Computed values

Task: estimate the r2SCAN result for CaAu3Si (No. 129).
Answer: ratio of the second-greatest to the greatest of the three principal plasma energies 0.93, share of sunlight that a flat surface absorbs 36 %, transmittance of daylight through a film 10 nm thick 35 %, plasmonic quality −ε1/ε2 at 633 nm 0.70, reflectance at 633 nm 63 % and contrast of the reflectance between polarisations at 633 nm 17 points

Q: What does r2SCAN give for Mg2IrAl (F-43m)?
A: The ratio of the second-greatest to the greatest of the three principal plasma energies is 1, the share of sunlight that a flat surface absorbs is 37 %, the transmittance of daylight through a film 10 nm thick is 45 %, the plasmonic quality −ε1/ε2 at 633 nm is 0.20, the reflectance at 633 nm is 39 % and the contrast of the reflectance between polarisations at 633 nm is 0 points.

Q: What does r2SCAN give for PrIr3Be2 (P6/mmm)?
A: The ratio of the second-greatest to the greatest of the three principal plasma energies is 0.58, the share of sunlight that a flat surface absorbs is 30 %, the transmittance of daylight through a film 10 nm thick is 31 %, the plasmonic quality −ε1/ε2 at 633 nm is 1.26, the reflectance at 633 nm is 76 % and the contrast of the reflectance between polarisations at 633 nm is 12 points.

Q: What does r2SCAN give for L10 CrPt (P4/mmm)?
A: The ratio of the second-greatest to the greatest of the three principal plasma energies is 0.95, the share of sunlight that a flat surface absorbs is 40 %, the transmittance of daylight through a film 10 nm thick is 13 %, the plasmonic quality −ε1/ε2 at 633 nm is 0.00, the reflectance at 633 nm is 48 % and the contrast of the reflectance between polarisations at 633 nm is 6 points.

Q: What does r2SCAN give for PrNiSb (No. 194)?
A: The ratio of the second-greatest to the greatest of the three principal plasma energies is 1, the share of sunlight that a flat surface absorbs is 54 %, the transmittance of daylight through a film 200 nm thick is 0.00 %, the plasmonic quality −ε1/ε2 at 555 nm is 0.00, the reflectance at 555 nm is 36 % and the contrast of the reflectance between polarisations at 555 nm is 15 points.

Q: What does r2SCAN give for ThGe2 (thorium digermanide) (No. 63)?
A: The ratio of the second-greatest to the greatest of the three principal plasma energies is 0.89, the share of sunlight that a flat surface absorbs is 43 %, the transmittance of daylight through a film 10 nm thick is 24.7 %, the plasmonic quality −ε1/ε2 at 555 nm is 0.00, the reflectance at 555 nm is 52 % and the contrast of the reflectance between polarisations at 555 nm is 12 points.

Q: What does r2SCAN give for Ta6RhAu (No. 200)?
A: The ratio of the second-greatest to the greatest of the three principal plasma energies is 1, the share of sunlight that a flat surface absorbs is 34 %, the transmittance of daylight through a film 10 nm thick is 12 %, the plasmonic quality −ε1/ε2 at 633 nm is 0.03, the reflectance at 633 nm is 63 % and the contrast of the reflectance between polarisations at 633 nm is 0 points.

Task: estimate the r2SCAN result for Hf5CuPb3 (P63/mcm).
Answer: ratio of the second-greatest to the greatest of the three principal plasma energies 0.43, share of sunlight that a flat surface absorbs 48 %, transmittance of daylight through a film 200 nm thick 0.00 %, plasmonic quality −ε1/ε2 at 555 nm 0.00, reflectance at 555 nm 49 % and contrast of the reflectance between polarisations at 555 nm 2 points